Calculations on glassy Zn$_{35.8}$In$_{6.6}$Al$_{4.7}$O$_{52.8}$ with r2SCAN+rVV10 (remark: a learned potential made the glass) yield a density of 5.586 g/cc, a Young's modulus of 99.6 GPa, a mean coordination of the cations of 4.35, a mean bond length of 1.993 angstrom and an E$_{form}$ of -1.77 eV atom⁻¹.